Calculated properties

Q: What does r²SCAN+rVV10 give for Pca2₁ Hf0.5Zr0.5O2 with 6.25% Sc on cation sites, compensated by vacancies on 1.56% of O sites ((111) thin film, in-plane biaxial strain -2%, one Hf15Zr15Sc2O63 quasirandom supercell, homogeneous ferroelectric switching along the polar/spacer layer-exchange path)?
A: The average volume per cation in the transition-state structure is 32.99 Å³ and the calculated band gap (at the transition state) is 4.2 eV.

Task: estimate the r²SCAN+rVV10 on rescaled rev-vdW-DF2 geometries result for substitutional Ti at the Al site 4.3 Å below the Al/Rh-terminated RhAl(110) surface (remark: the same calculation in rev-vdW-DF2 missed its lab check on pure metals).
Answer: substitution energy of Ti for Al relative to bulk Ti and bulk Al 0.37 eV

Q: What does ωB97M-V//ωB97X-D3(BJ) give for the gas-phase dissociation AsFCl → AsF + Cl (remark: not checked against measurements)?
A: The bond dissociation energy at 0 K is 3.32 eV.

Q: What does PBEsol on HSE06 geometries give for the model's 35 Si atoms bonded to four O in the amorphous SiO2 in a stack of atomistic model 2 of the all-amorphous HfO2-on-SiO2 stack (remark: atoms' shifts narrowly missed their lab check; one small model of the interface; the frozen core made Si's shifts 12% too large in test molecules)?
A: The average Si 2p binding-energy shift in the initial-state approximation, referenced to the mean of the silicon atoms inside the amorphous SiO2 is -0.03 eV, the lowest initial-state contribution to the silicon 2p chemical shift from the mean peak position inside the amorphous SiO2 is -0.76 eV and the max initial-state ΔEB(Si 2p) relative to the average EB inside the amorphous SiO2 is 0.47 eV.

Task: estimate the DD-r²SCAN result for the O_i–F_C pair in 4H-carborundum (most stable configuration of each charge state) (remark: not checked against measurements).
Answer: V_rel (q = 0) 10.6 Å³, strain derivative of the formation energy in charge state 0 under tensile biaxial strain in the (001) plane -311 meV/%, strain derivative of the defect formation energy for uniaxial stress along [100] (tensile strain positive), charge state 0, minimum over defect orientations -146 meV/% and strain derivative of the defect formation energy for uniaxial stress along [100] (tensile strain positive), charge state 0, maximum over defect orientations -81 meV/%

Task: estimate the scalar-relativistic ωB97M-V result for an isolated pair of neutral Ga and Os atoms (lowest electronic state found, relative to the separate atoms) (remark: not checked against measurements).
Answer: interatomic potential at 0.8 Å 464.5 eV and interatomic potential at 0.9 Å 280.4 eV

Q: What does r²SCAN-D4/SMD//B3LYP-D4 give for the aqueous cleavage of the Si-N bond of Si(NH2)2(OH)-N(SiH3)2 (a cluster model of silicon nitride) by H3PO4 (3 further explicit waters, etchant at 1 mol/L, associative path) (remark: this method missed its lab check; probably overstates the barrier, as another protonated group would leave first; ωB97M-V's Si-N barriers are far below those from measured etch rates)?
A: The Gibbs free energy of activation ΔG‡ at 25 °C for the greatest climb from the reactants or any previously reached minimum (whether or not on the path) is 49.3 kJ/mol and the log10 of the Eyring rate constant per bond (s⁻¹) at 25 °C and 1 M etchant is 4.2.

Q: What does r²SCAN-D4//ωB97X-D3(BJ) give for dissociative electron ionisation of an isolated POCl3 molecule giving neutral POCl2, Cl⁺ and 2 outgoing electrons (remark: not checked against measurements)?
A: The 0 K thermochemical limit for the reaction is 16.59 eV.

Task: estimate the RPBE ΔSCF on r²SCAN+rVV10 geometries result for a surface Co atom (bonded to 9 Co, and to Mo of the adsorbate; 0.2 Å below the adsorbate-free surface's top heavy atom) beside the adsorbed product of the step MoCl4* → MoCl3* + Cl* (earlier: MoCl5 dissociates at its bond to Cl) on bare Co(0001) (coverage 1.19 per nm²) (remark: its lab check passed, but had no case like this; the product may have lower forms; about the mean of a spin-split line).
Answer: Co 2p3/2 binding energy shift relative to the substrate peak 0.29 eV

Task: estimate the r2SCAN result for Os_Zr in m-zirconium oxide (spin state with total moment 2 μB for defect charge 0 and 1 μB for defect charge -1) (remark: this method missed its lab check).
Answer: charge-state transition level (0/−) referenced to the VBM 2.88 eV and charge-state transition level (0/−) under the CBM 1.27 eV

Task: estimate the HSE06 on r²SCAN geometries result for an In atom (bonded to 5 O; to 6 O without the defect; 2.59 Å from the defect) at an O vacancy holding two H (charge +2; as one H on metal and a hydroxyl; the missing O was bonded to 2 In and 2 Ga; nearest metals Ga at 1.8 Å, In at 2.0 Å, Ga at 2.4 Å, In at 2.6 Å and In at 3.7 Å) in melt-quenched amorphous InGaZnO4 (quench rate 270 K/ps) (remark: such values missed their lab check, which had only other elements; a learned potential made the glass).
Answer: ¹¹⁵In quadrupolar coupling constant C_Q -148 MHz

Q: What does rev-vdW-DF2//r²SCAN+rVV10 give for the reaction Ru(tmm)(CO)3 → Ru(CO)3* + tmm* (Ru(tmm)(CO)3 = tricarbonyl(trimethylenemethane)ruthenium) at a full inhibitor layer of butylamine (bound by BuNH2 → C4H10N* + ½ H2; 6.1 per nm²) on pristine Cu(111) (1.48 nm² supercell) (remark: not checked against measurements; a surface atom is drawn up, over an unknown barrier; from a constrained structure, not a true saddle; its electronic state is in doubt)?
A: The ΔE‡ relative to the separated reactants is 3.02 eV, the ΔE‡ (from the adsorbed state) is 3.26 eV and the ΔETS, inhibited minus uninhibited surface, each at its best site is 3.02 eV.